Calculations on Ca2Ag5 [Ibam] with r2SCAN yield a second-largest principal plasma energy ħω_p as a fraction of the largest of 0.93, a solar absorptivity of a planar surface of 22 %, a visible light transmittance of a film 10 nm thick of 48 %, a −ε′/ε″ (633 nm) of 1.87, a R(633 nm) of 79 % and a variation of reflectance R with polarisation at 633 nm of 3 points.
With r2SCAN, we obtain for TlDy3Te2 [Immm] (remark: without scattering by electrons; metallic, and in good metals electrons carry most of the heat; the lattice part leaves out scattering by electrons, so may be too high) a r2SCAN phonon thermal conductivity in the a direction at room temperature from Boltzmann transport theory of 8.52 W/m·K, a lattice thermal conductivity along the b axis at room temperature (BTE, r2SCAN) of 14.71 W/m·K, a lattice thermal conductivity κ_L in the c direction at room temperature from the phonon BTE with the r2SCAN functional of 7.76 W/m·K, a r2SCAN-BTE orientationally averaged lattice thermal conductivity at room temperature in the isotopically pure limit of 10.46 W/m·K and a highest principal lattice thermal conductivity (LTC) at room temperature from an r2SCAN phonon BTE calculation of 14.71 W/m·K.
With HSE06, we obtain for AuScS2 [R-3m] a computed VBM–CBM gap of 2.15 eV.
Calculations on In3Se2 [R-3m] with r2SCAN yield a bulk elastic modulus of 24 GPa.
With MPB, on r2SCAN with the gap of HSE06, we obtain for ordered Cd0.8Zn0.2Se [I-4] a smallest centre-to-centre separation of a waveguide pair at λ = 1550 nm of 1610 nm.
With r2SCAN+rVV10, we obtain for CaCd4Te5 [I-4m2] a highest principal lattice thermal conductivity (LTC) at room temperature from an r2SCAN phonon BTE calculation of 1.96 W/m·K.
With HSE06, we obtain for Mg2AlAsN4 [Pmn21] (temperature: 300) a κ_L along the highest-κ_L direction (BTE, HSE06, 300 K) of 77.71 W/m·K, an average isotopically pure lattice thermal conductivity at room temperature (BTE, HSE06) of 69.30 W/m·K, a relative weight of the four-phonon channel in the scattering of phonons that carry heat, from HSE06-based Boltzmann transport at room temperature of 1.9 %, a Λ_50 at room temperature (phonon BTE, HSE06) of 220.7 nm, a lattice thermal conductivity along the a axis at room temperature from the Boltzmann transport equation with HSE06 of 77.71 W/m·K and a b-axis lattice thermal conductivity at room temperature (HSE06, phonon BTE) of 50.56 W/m·K.
Calculations on CdZnPb2As4 [I-4] with r2SCAN+rVV10 yield a volume of 27.9 Å3/atom.
With r2SCAN, we obtain for orthorhombic VIr a ΔE_f of -0.61 eV/atom.
Calculations on TlPb3Se4 [Pm-3m] with r2SCAN+rVV10 yield a net transport spin polarization along the majority-spin direction of 0.00 %, an RMS Fermi velocity v_F,rms of 4.60 10⁵ m/s, an ω_p,min over all directions of 2.22 eV, a bulk resistivity times mean free path, ρ_0λ of 49.4 10⁻¹⁶ Ω m², a (ρλ)_min (best transport axis) of 49.4 10⁻¹⁶ Ω m² and a ρλ along the worst axis of 49.4 10⁻¹⁶ Ω m².
With r2SCAN+rVV10, we obtain for Sb4Te3 [R-3m] a ΔE_f of -0.09 eV/atom.
With HSE06, we obtain for CaAl9TiO15(BO3) [P63/m] a computed VBM–CBM gap of 4.68 eV.
With r2SCAN+rVV10, we obtain for Ge5As2Te8 [P-3m1] a ΔE_f of -0.01 eV/atom.
Calculations on fluorite-type CoSi2 (spin-orbit: if heavy) with anisotropic Eliashberg theory in r2SCAN yield a T_c (anisotropic Eliashberg, r2SCAN, any SOC correction included) of 0.5 K.
With r2SCAN, we obtain for PbPd2O4 [I41/a] a volume of 12.2 Å3/atom.
With r2SCAN, we obtain for TiW2Si6 [C222] a ΔE_f of -0.36 eV/atom.
Calculations on MgZn3Te4 [P-43m] with r2SCAN+rVV10 yield a mass density of 5.16 g/cm³, an energy relative to competing phases of 17 meV/atom and a cohesive energy of 2.75 eV/atom.
Calculations on V7W [R-3m] with r2SCAN yield a mass density of 8.19 g/cm³, an energy relative to competing phases of 9 meV/atom, a cohesive energy of 5.11 eV/atom and a DOS at E_F of 1.18 per eV per atom.
Calculations on ordered CuInSe1.5S0.5 [C2] with Boltzmann equation in r2SCAN+rVV10 yield a proportion of κ_L due to wave-like phonon tunnelling at room temperature (Boltzmann equation, r2SCAN) of 1.59 %, a κ_L anisotropy (max/min) at room temperature from the r²SCAN phonon BTE of 1.08, a r2SCAN BTE phonon thermal conductivity κ_ph in the direction of poorest heat conduction at room temperature of 6.78 W/m·K, an average phonon linewidth-to-frequency ratio at room temperature from the Boltzmann transport equation with r2SCAN of 3.28 % and an average lattice thermal conductivity at room temperature from the Boltzmann transport equation with r2SCAN of 7.01 W/m·K.
Calculations on Mg2In2SeS4 [P-3m1] with vdW-DF3-opt2 yield a ΔE_f of -0.96 eV/atom.
Calculations on Ba7Ir6O19 [C2/m] with r2SCAN (remark: without spin-orbit coupling) yield a computed VBM–CBM gap of 0.13 eV.
Calculations on Sc6CN2 [C2/m] with isotropic Eliashberg theory in r2SCAN yield an isotropic Eliashberg T_c of 0.0 K.
Calculations on Y2Fe2Si2C [C2/m] with r2SCAN yield a site magnetic moment (max.) of 1.49 μ_B, a net magnetization of 0.00 T, a spin polarization ratio at the Fermi energy (absolute value) of 0.00 % and an energy advantage of parallel spin alignment over the best alternative arrangement of -51 meV per magnetic atom.
With r2SCAN, we obtain for a (02-21)-oriented Hf6In2N surface [P-3m1] a work function of 3.93 eV.
With PBEsol, we obtain for a (110)-oriented tetragonal Nb4N3 surface a work function of 3.38 eV.
Calculations on Lu2Ir3Si5 [Ibam] with r2SCAN yield a ΔE_f of -0.98 eV/atom.
Calculations on RhPt3Bi8 [P2/m] with r2SCAN+rVV10 yield a bulk elastic modulus of 95 GPa.
Calculations on K2LiInAs2 [Cmce] with HSE06 yield a computed VBM–CBM gap of 1.35 eV.
With r2SCAN, we obtain for Zn3SeS2 [Imm2] a volume of 20.6 Å3/atom.
Calculations on InS [P63/mmc] with r2SCAN yield a mass density of 4.43 g/cm³, an energy relative to competing phases of -39 meV/atom and a cohesive energy of 3.37 eV/atom. When InS (orthorhombic, Pnnm) is measured, the density is 5.2 g/cm³ (298 K).
Calculations on AgZn2GaO4 [I-42m] with r2SCAN yield a ΔE_f of -1.44 eV/atom.
Calculations on Ba4Lu6O13 [Iba2] with DD-r2SCANH with spin-orbit coupling yield a computed VBM–CBM gap of 4.75 eV.